Simulation summary

r²SCAN predicts that MgPdF6 (space group R-3) has a percentage lattice strain Δa/a at 1% volume dilatation of 0.50 and a percentage lattice strain Δc/c at 1% volume dilatation of -0.01.